Computed values

At the PET-MAD-S 1.6 (machine-learned potential) level, a sheet of AlGaSe2 (remark: doubtful: the cell and its end members may not have kept one structure) shows a mixing enthalpy ΔH_mix with respect to GaSe and AlSe in the same 2D structure of -16.38 meV/atom.
According to PBEsol, the BiSbTe(11-20) surface (P3m1) (6.6 Å slab) has a computed band gap of 0.37 eV.
According to PET-OMAD-S (machine-learned potential), Ge3SSeTe (P3m1) has a V/N of 22.4 A^3/atom.
According to MACE-MPA-0 (machine-learned potential), the NiAs-type CrSb(11-20) surface (7.9 Å slab) has a surface energy σ of 0.96 J/m².
At the PET-OMat-S+D3(BJ) (machine-learned potential) level, Hf3S5Se (Cm) shows a lowest zone-centre optic mode frequency (negative when imaginary) of 51.56 1/cm.
At the PBE level, the Ge2N2O(010) surface (Cmc2_1) (5.8 Å slab) shows an average nearest-neighbor distance ⟨d_NN⟩ of 1.772 Å, a z_max − z_min of the slab's atomic positions of 4.380 Å and a separation of the closest pair of atoms of 1.736 Å.
At the rev-vdW-DF2 level, a 2D sheet of MoO2Br2 (Cc) (thickness 1 layer) shows a directional harmonic mean hole mass ⟨1/m_h*⟩⁻¹ of 1.140 m0.
According to PBEsol, the (100) surface of Ag2S (P43212) (8.9 Å film) has a surface energy σ of 0.33 J/m².
According to SevenNet-l3i5 (machine-learned potential), the hcp Fe(11-20) surface (7.3 Å slab) has a surface energy σ of 2.29 J/m². In the lab, Fe (δ, Im-3m) shows a mean surface energy of 1.91 J/m² (at melting point, in argon, zero creep).
At the PBE level, a Si dopant on an As site (Si_As) (next to 3 Cr and 6 Ni) in chromium nickel arsenide CrNiAs (P-62m) (on 1 of 9 sublattice sites) shows a unit-cell parameter a of 6.174 Å, a c-axis lattice parameter of 3.625 Å, an average bond length at the dopant site (9 nearest neighbors) of 2.393 Å and a ΔV_atom/V_atom of -1.297 %.
According to r2SCAN+rVV10, the MgSiN2(11-20) surface (R-3m) (5.7 Å slab) has an IP of 4.88 eV.
At the SevenNet-l3i5 (machine-learned potential) level, CrNb2CN2 (Immm) shows a G_Hill of 84.81 GPa, a modulus of elasticity (Hill average) of 223.5 GPa, a Poisson's ratio (Hill) of 0.318, a longitudinal sound velocity v_l (polycrystalline) of 6.547 km/s, a transverse sound velocity v_t of the polycrystalline aggregate of 3.385 km/s and a Debye temperature Θ_D from the average sound velocity of 517.1 K.
At the PBE level, the (11-20) surface of Si3GeSn2 (P3m1) (6.3 Å film, hydrogen-capped) shows an IP of 4.81 eV.
According to PBEsol, a neutral C interstitial in delta-WN (P-6m2) (36-atom cell) has an average DOS within approximately ±0.4 eV of the Fermi level of 0.456 states/eV per atom.
According to r2SCAN, calcite-type InBO3 has a computed largest spacing between adjacent energy levels near the Fermi level of 3.572 eV and a computed occupied-unoccupied gap of 3.572 eV. In experiments on it, the band gap is 5.3 eV (calcite type, powder).
According to PBE, the (11-20) surface of delafossite AgAlO2 (R-3m) (8.7 Å film) has an electron affinity of 3.85 eV.
According to vdW-DF-cx, the B2 HfRu(110) surface (13.6 Å slab) has an average DOS within approximately ±0.2 eV of the Fermi level of 0.533 states/eV per atom.
According to PBEsol, a neutral P-on-In antisite defect (P_In) (next to 3 As and 1 P) in In2AlP2As (P3m1) (24-atom supercell, referenced to the pure elements) (remark: doubtful: it includes the strain energy of another functional's geometry) has an E_form of 1.86 eV.
At the PBEsol level, a Cd dopant on a Hg site (Cd_Hg) in LaHg intermetallic (P4/mmm) (biaxial ε_∥ = +3% on (001), 12.5% Cd) shows a unit-cell parameter a of 3.957 Å, a c-axis lattice parameter of 3.661 Å, an average bond length at the dopant site (14 nearest neighbors) of 3.566 Å and a ΔV_atom/V_atom of 0.121 %.
According to PBE, TiSiN2O (Cm) has a mass per unit volume of 2.990 g/cm3, an average nearest-neighbor distance ⟨d_NN⟩ of 1.731 Å, a unit-cell parameter a of 5.365 Å, a b-axis lattice constant of 9.617 Å, a c-axis lattice parameter of 5.239 Å and a lattice parameter β (conventional cell) of 99.61 degrees.
At the PBE+D3 level, the zinc-blende AlAs(110) surface (18.2 Å slab) shows an electron affinity of 4.40 eV. Experimentally, AlAs (zincblende, F-43m) has an electron affinity of 3.5 eV (298 K).
At the RPBE level, ordered AlAs0.25P0.75 (P-43m) shows an empirically estimated Vickers hardness of 6.816 GPa, a longitudinal sound velocity v_l (polycrystalline) of 7.193 km/s, a transverse sound velocity v_t of the polycrystalline aggregate of 4.155 km/s and a Debye temperature Θ_D from the average sound velocity of 490.9 K.
At the PBE+D3(BJ) level, a 2D sheet of ordered MoS1.5Te0.5 (Cm) (2 ML) shows an electron effective mass m* of 0.64 m0.
According to PBE, Li substituting for Zn in CsCl-type LaZn (Pm-3m) (1 in 16) has a unit-cell parameter a of 3.770 Å, an average bond length at the dopant site (8 nearest neighbors) of 3.334 Å and a ΔV_atom/V_atom of 0.490 %.